Computed values

Zr-Ta-Fe compound ZrTaFe [Amm2]; r2SCAN; calculated band-gap energy (incl. SOC): 0.00 eV